Computed values

According to vdW-DF-cx, the Al_Sn defect (4-fold site) in BaIr2Sn2 in Cmme (1 out of 12) (remark: doubtful: it includes the strain energy of another functional's geometry) has a substitutional energy of -0.41 eV.